Computed values

At the DFT (PBEsol) level, NbVO4 [No. 119] shows a density of states N(E) averaged over approximately E_F ± 0.2 eV of 0.582 states/eV per atom, a spin polarization near E_F of 90.03 %, a maximum atom-resolved spin moment of 1.646 Bohr magnetons and a relative energy vs. the P-421m polymorph of 58.30 meV per atom. According to MS0, InMg [No. 12] has a density of states N(E) averaged over approximately E_F ± 0.2 eV of 0.409 states/eV per atom. At the DFT (LDA) level, Hf2CAs [No. 194] ((0001) biaxial strain, ε = +2%) shows a density of states N(E) averaged over approximately E_F ± 0.2 eV of 0.460 states/eV per atom. According to BEEF-vdW, Co2Rh3 [No. 65] has a density of states N(E) averaged over approximately E_F ± 0.2 eV of 1.373 states/eV per atom, a spin polarization near E_F of 1.72 % and a maximum atom-resolved spin moment of 1.900 Bohr magnetons.